1. magnesium cadmium sulfide MgCdS₂ (P3m1), neutral Mg interstitial, 32-atom supercell: r2SCAN0 (remark: doubtful) calculated width of the largest electronic gap close to EF 2.097 eV